- Li4SrSb2 [R-3m]: PET-OMAD-S (machine-learned potential) frequency of the lowest Γ-point optical mode (negative values denote imaginary frequencies) 64.09 cm-1, directionally averaged lattice thermal conductivity κL at 300 K 2.348 W/mK, lattice thermal conductivity κ⊥ (normal to c) at 300 K 2.611 W/mK, c-axis lattice thermal conductivity at 300 K 1.821 W/mK, average κL at 300 K (isotopically pure) 2.359 W/mK
- Al4Mo [I4/m, #87]: PBEsol frequency of the lowest Γ-point optical mode (negative values denote imaginary frequencies) 200.4 cm-1
- MgHg2SSe2 [P3m1]: PET-OMat-S (machine-learned potential) frequency of the lowest Γ-point optical mode (negative values denote imaginary frequencies) -71.63 cm-1
- GaCdIr2 [P4/mmm, #123]: PBEsol frequency of the lowest Γ-point optical mode (negative values denote imaginary frequencies) 90.55 cm-1